Calculated properties

hexagonal ZrCuSi (P6₃/mmc); SevenNet-0 (machine-learned potential); bulk modulus: 124 GPa
rhombohedral Hg₃MgSe₂Te₂ (R3m); PET-OMat-S (machine-learned potential); bulk modulus: 37 GPa
orthorhombic CdZn₃SeTe₃ (Amm2); Stillinger-Weber (force field); bulk modulus: 64 GPa
LiZnGe (P63/mmc); HSE06; bulk modulus: 53 GPa